DFT results

Within DFT (r2SCAN), PtAl2 (platinum dialuminide) (space group Fm-3m) (CaF2-type, tensile loading along [111] at a fixed hydrostatic tensile stress of 2 GPa, remaining stresses relaxed, σ and ε referenced to the hydrostatic state) (remark: past the first instability in r2SCAN) is found to have a lateral strain in the [1-10] direction at 32.5% elongation of -8.4 % and a lateral strain in the [1-10] direction at 35% elongation of -8.6 %.